Computed values

Calculations on K2HgO2 (I4/mmm) with r2SCAN meta-GGA yield a density of 4.86 g cm⁻³, a decomposition energy (negative if stable) of -239 meV per atom and a cohesive energy (E_coh) of 2.77 eV atom⁻¹.
With DFT (PBE), we obtain for NaMn₃O₆ (Cm) a density of 4.16 g cm⁻³, a decomposition energy (negative if stable) of 47 meV per atom and a cohesive energy (E_coh) of 4.86 eV atom⁻¹.
With r2SCAN meta-GGA, we obtain for MnNiGa₂ (I4/mmm) a density of 8.04 g cm⁻³, a decomposition energy (negative if stable) of 105 meV per atom, a cohesive energy (E_coh) of 3.63 eV atom⁻¹ and a total DOS at the Fermi energy of 0.53 per eV per atom.
With r2SCAN meta-GGA, we obtain for monoclinic monocalcium gallate an optical dielectric constant calculated with r2SCAN of 3.25.